Computed values

The point defect Pd_Mg in MgO (magnesium oxide) (charge -1, spin 1/2, about D4h symmetry, nucleus: Pd with 6 O at 2.24 to 2.38 Å, part of the defect and with the most spin) was studied in DD-PBE0 on HSE06 geometries (remark: transition-metal guests' couplings missed their lab check; the orbital term is left out, and may be large), where its Fermi contact hyperfine coupling of ¹⁰⁵Pd equals 136 MHz and its dipolar ¹⁰⁵Pd hyperfine coupling constant T (A∥ = A_iso + 2T) equals 46.1 MHz.